First-principles data

Ti (space group P63/mmc), osmium on the titanium sublattice at the γ_us configuration for (10-10) slip by 1/3[-12-10]; r2SCAN (remark: this method probably overstates the magnetism); μ(Os) at the nearest site to the fault plane 0.00 μ_B; local magnetic moment on Os in the bulk-like region away from the fault 0.00 μ_B